| formula | space group | case | method | remark | result |
|---|---|---|---|---|---|
| cubic iridium | Fm3̄m | isolated 1.09 nm thick (110) slab, number of atomic layers N = 8 | RPBE on rescaled r2SCAN geometries | a lower magnetic state may have been missed; functionals differ widely on its moments | DOS at EF 1.62 states/(eV atom) |
| cubic copper | Fm3̄m | isolated 0.72 nm thick (100) slab, 4 atomic layers thick, top surface covered by an ordered oxygen overlayer at 7.8 atoms nm⁻² | r2SCAN | - | DOS at EF per conductor atom 0.349 states/(eV atom) |